| Crystal | Symmetry | System | Functional | Result |
|---|---|---|---|---|
| rhombohedral indium aluminum oxide InAlO3 | R3c, No. 161 | neutral O vacancy defect, 40-atom cell, from the pure elements | MACE-MPA-0 (machine-learned potential) | defect formation energy 5.38 eV |
| portlandite CaH2O2 | - | 2D slab, 2 layers | vdW-DF-cx | cleavage energy 0.55 J/m2 |